DFT results

| Crystal | Space group | Functional | Remark | Pugh ratio (K/G) | Longitudinal sound velocity [km/s] | v_t [km/s] | Mean sound speed [km/s] | Debye characteristic temperature [K] | Lower limit of lattice thermal conductivity [W/m·K] |
|---|---|---|---|---|---|---|---|---|---|
| Ca₅Cu₂Zn | I4/mcm | r2SCAN | metallic, and in good metals electrons carry most of the heat | 2.08 | 4.18 | 2.26 | 2.52 | 248 | 0.53 |
| HfPd₆In₅ | Cmmm | r2SCAN | metallic, and in good metals electrons carry most of the heat | 3.81 | 4.06 | 1.79 | 2.02 | 232 | 0.63 |